Computed values

[r²SCAN] Rb3W2Si2N8 [P-4m2, #115], He(i): binding energy of one added He atom = -0.02 eV, volume that one added He atom takes up = 0.1 Å³, change of the cell's net moment with one He atom added = 0.00 μB
[r²SCAN] SrNi7Al8 [R-3m, #166], He(i) (remark: in a cell of 48 atoms): binding energy of one added He atom = -1.08 eV, volume that one added He atom takes up = 4.6 Å³
[r²SCAN] KTa7Nb2C9 [P4/mmm, #123], He(i): binding energy of one added He atom = -0.69 eV, volume that one added He atom takes up = 1.1 Å³, change of the cell's net moment with one He atom added = 0.00 μB
[r²SCAN] ZnHfN2 [P63mc], interstitial He: binding energy of one added He atom = -1.48 eV, volume that one added He atom takes up = 3.0 Å³, change of the cell's net moment with one He atom added = 0.00 μB